Calculated properties

Si4Ta2TiZr (Pmm2, orthorhombic) by GGA-PBE => ΔHf -0.39 eV atom⁻¹
AlGaTe2, atomically thin sheet, biaxial strain ε∥ = +1.6% by PBE+D3(BJ) (remark: doubtful) => electron affinity χ 3.61 eV
PtNiCo2 (P4mm) by r²SCAN => magnetic moment 1.21 μB/atom
FK (Fm-3m, cubic), biaxially strained by +3.6% in the (111) plane, cell otherwise fixed by PBEsol+D3(BJ) => energy difference ΔE with respect to the unstrained lattice 11.87 meV/atom, average in-plane stress (tensile positive) 2.722 GPa
HfN3TiZr (P3m1, trigonal) by GGA-PBE => lattice parameter a 3.168 Å, lattice parameter c 7.711 Å, mass density 8.907 g/cc, nearest-neighbor distance averaged over all atoms 2.212 Å
GaLuO3 (R-3) by SevenNet-0 (machine-learned potential) => second-order elastic constant C44 67.96 GPa, Poisson's ratio (Hill) 0.341, longitudinal sound speed in the polycrystalline material 5.631 km/s, speed of sound (shear waves, polycrystal) 2.769 km/s, Debye temperature from elastic wave velocities 406.5 K
Fe2O6SrZr (Imm2, orthorhombic) by GGA-PBE => DOS near EF (about ±0.2 eV) 0.579 states/eV per atom, spin polarisation near the Fermi level -60.76 %, maximum site-projected spin moment 2.808 μB
CTa (P3m1, trigonal) by GGA-PBEsol => mass density 11.61 g/cc, nearest-neighbor distance averaged over all atoms 1.863 Å, lattice parameter a 3.246 Å, lattice parameter c 9.075 Å, mean radius of the first coordination shell around the tantalum site 2.094 Å [expt.: CTa (face-centred cubic, Fm-3m): density = 14.3 g/cm³]
zinc-blende SiGe (F-43m) by GGA-PBE => mass density 3.810 g/cc, nearest-neighbor distance averaged over all atoms 2.425 Å, lattice parameter a 5.599 Å, shortest distance between silicon and a neighbouring atom 2.425 Å
thortveitite (Sc2Si2O7) (C2/m) by GW (G₀W₀@PBE) => calculated bandgap 7.18 eV
Al3As3In2Sb2 (R3m, rhombohedral) by MACE-MPA-0 (machine-learned potential) (remark: without LO-TO splitting) => top zone-centre optical mode 334 cm^-1
cuprite (Cu2O), under uniaxial strain of +3% in the [111] direction, other dimensions fixed by MACE-MPA-0+D3(BJ) (machine-learned potential) => energy difference ΔE with respect to the unstrained lattice 4.623 meV/atom, uniaxial normal stress (compression negative) 3.726 GPa